First-principles data

| Compound | Symmetry | Theory | Remark | Result |
|---|---|---|---|---|
| Sr4SnS5 | #79 | r2SCAN+rVV10 | - | cell volume per atom 26.9 Å^3/atom |
| LiLa2NpS6 | #14 | DFT (r2SCAN) | - | electron effective mass for density of states calculations 5.9 m_0; electron effective density of states (Nc) at room temperature 3.6e+20 cm⁻³; E(next same-spin CB) − E(lowest CB) 0.00 eV; effective mass (holes) 17 m_0; density-of-states mass m_d* for holes 8.9 m_0; 300 K effective density of valence-band states N_V 6.6e+20 cm⁻³ |
| Y3Ag3SbS8 | #166 | DFT (r2SCAN) | metallic, and in good metals electrons carry most of the heat | ratio of bulk modulus to shear modulus 3.25; longitudinal wave velocity 4.25 km s⁻¹; S-wave velocity V_S 1.98 km s⁻¹; average elastic wave velocity v_m 2.23 km s⁻¹; Debye temperature θ_D 235 K; κ_min 0.57 W/(m·K) |
| PuSn2I6 | C2/m | r2SCAN+rVV10 | - | mean Pu Bader volume 25.3 Å^3; mean Sn Bader volume 25.4 Å^3; mean I Bader volume 49.0 Å^3 |
| BaPdScS3 | #63 | DFT (r2SCAN) | - | lightness (L*) 59; CIE a* -1; CIELAB b* (+ yellow, − blue) -10; C* (CIELAB color) 10 |
| C5H4CdN10 | #2 | r2SCAN+rVV10 | - | elastic stiffness constant C44 7.1 GPa; elastic stiffness constant C55 9.1 GPa; elastic stiffness constant C66 5.8 GPa; elastic stiffness constant C14 -1.3 GPa; elastic stiffness constant C15 -2.6 GPa; elastic stiffness constant C16 0.1 GPa |
| La2IrGa7 | #115 | DFT (r2SCAN) | - | La 5d orbital occupancy per atom 2.1; DOS-weighted average of E − E_F over occupied La 5d states -2.61 eV; La 4f orbital occupancy per atom 0.2; DOS-weighted average of E − E_F over occupied La 4f states -1.66 eV; Ir 5d orbital occupancy per atom 8.1; DOS-weighted average of E − E_F over occupied Ir 5d states -2.39 eV |
| NiCo2Se4 | #227 | DFT (r2SCAN) | - | total magnetic moment per atom 0.00 μ_B/atom |
| Mg2Ir2Zn3 | #12 | DFT (r2SCAN) | - | worst-axis resistivity scaling figure of merit ρ_0 × λ 21.9 ×10⁻¹⁶ Ω m² |
| CsAuTiSe3 | C2/m | r2SCAN+rVV10 | - | E_hull 29 meV atom⁻¹; cohesive energy of the solid 4.01 eV/atom; D_calc 5.47 g/cm^3; formation energy per atom including spin-orbit coupling -1.065 eV/atom |
| Rb2Pd3S4 | #69 | DFT (r2SCAN) | - | EFG V_zz (Rb) -2.99 ×10²¹ V/m²; electric field gradient asymmetry η at the rubidium nucleus 0.06; size of the Rb NMR quadrupolar coupling C_Q 9.64 MHz; highest ν_NQR(Rb) 4.82 MHz; EFG V_zz (S) -1.74 ×10²¹ V/m²; electric field gradient asymmetry η at the sulfur nucleus 0.40 |
| Ba2CaO2F2 | #139 | DFT (r2SCAN) | - | electron effective mass for density of states calculations 0.51 m_0; electron effective density of states (Nc) at room temperature 9.2e+18 cm⁻³; gap to the next-higher conduction band 1.16 eV; effective mass (holes) 1.4 m_0; density-of-states mass m_d* for holes 5.2 m_0; 300 K effective density of valence-band states N_V 3e+20 cm⁻³ |